r2SCAN predicts that a (01-11)-oriented DyLi<sub>3</sub>Sb<sub>2</sub> surface (P-3m1) (outermost layer a half layer of Li, subsurface Li and Sb) has a surface energy of 0.55 J m⁻². r2SCAN+U predicts that a (01-1)-oriented Fe<sub>4</sub>Ni<sub>3</sub>O<sub>24</sub>P<sub>6</sub> surface (P-1) (outermost layer O (out of NiO<sub>2</sub>), subsurface NiO (out of NiO<sub>2</sub>) and PO<sub>2</sub>) has a surface energy of 0.84 J m⁻². r2SCAN gives the (101) surface of Tb3Al2 (P42/mnm) (ending in Tb over Al) a surface energy of 1.07 J m⁻². r2SCAN predicts that a (131)-oriented C<sub>2</sub>OZr<sub>3</sub> surface (C2/m) (outermost layer C2OZr3, subsurface C2OZr3) has a surface energy of 1.68 J m⁻². r2SCAN gives a (110)-oriented CrO<sub>6</sub>PdTe surface (P4<sub>2</sub>nm) (outermost layer 2 O, subsurface O) a surface energy of 0.69 J m⁻². r2SCAN predicts that a (-111)-oriented Ni<sub>7</sub>PdSi<sub>8</sub> surface (P-1) (outermost layer Ni<sub>2</sub>Si<sub>2</sub>, subsurface Ni<sub>2</sub>Si<sub>2</sub> and 2 Si) has a surface energy of 1.67 J m⁻². r2SCAN predicts that a (11-20)-oriented BaNbS<sub>3</sub> surface (P6<sub>3</sub>/mmc) (outermost layer a half layer of S, subsurface BaNbS) has a surface energy of 0.35 J m⁻². r2SCAN predicts that a (010)-oriented F<sub>5</sub>SbSr surface (Pbcm) (outermost layer 2 F, subsurface Sb) has a surface energy of 0.29 J m⁻².